Computed values

Crystal  Space group  System  Method  Remark  Result
tin silicide SnSi$_7$  No. 215  Va$_{Sn}$ (q = 0), 32-atom host supercell, Sn-rich regime  rSCAN  doubtful: it includes the strain energy of another functional's geometry  formation energy 3.56 eV
Ba2TiNbO6  P4/mmm  neutral Ba interstitial, 30-atom cell  revPBE  -  density of states within about 0.4 eV of the Fermi level 0.230 states/eV per atom
Au6Cu  R-3m  neutral Cu vacancy, 28-atom cell  DFT (PBE)  -  density of states within about 0.4 eV of the Fermi level 0.310 states/eV per atom
Ti$_2$InN MAX phase  -  -  DFT (PBEsol)  -  density of states within about 0.4 eV of the Fermi level 0.512 states/eV per atom
scheelite-type silver perrhenate  -  Va$_{Ag}$ (q = 0), calculated in a cell of 24 atoms  DFT (r2SCAN)  -  calculated widest gap near the Fermi level 2.521 eV; calculated gap between filled and empty levels 0.000 eV
alpha-silicon nitride  No. 159  Va$_{N}$ (q = 0) (site 4 of 4), calculated in a cell of 28 atoms  mBJ  -  net spin moment of the cell 1 μB; largest spin moment on one atom 0.117 μB
Hf$_2$CSn MAX phase  -  O$_{C}$, substitution level 1/8  DFT (PBEsol)  -  density of states within about 0.4 eV of the Fermi level 0.349 states/eV per atom
zirconium tantalum carbide Zr$_2$TaC$_3$  No. 71  -  DFT (PBEsol)  -  mean distance from Zr to its 6 nearest neighbours 2.310 Å